{"compound": "willemite-II silicon nitride", "space_group": "I-43d", "system": "(001) biaxial strain, ε = +2%", "lab value": "Si3N4 (amorphous): electron mass 0.5 m_e (film, approximate value)", "method": "r2SCAN+rVV10", "conduction-band effective mass [mₑ]": 0.55}
{"compound": "MoTaC2", "space_group": "P4/mmm", "method": "DFT (PBE)", "average DOS within approximately ±0.2 eV of the Fermi level [states/eV per atom]": 0.472, "average electron speed at the Fermi level [10⁵ m/s]": 6.733}
{"compound": "orthorhombic barium chloride", "space_group": "Pnma", "method": "r2SCAN meta-GGA", "calculated direct band gap [eV]": 5.568}
{"compound": "Fe2Pt2Ni3", "space_group": "I4/mmm", "method": "r2SCAN meta-GGA", "average DOS within approximately ±0.2 eV of the Fermi level [states/eV per atom]": 0.981, "spin polarisation near the Fermi level [%]": -66.64, "largest local magnetic moment (spin contribution) [μ_B]": 3.082}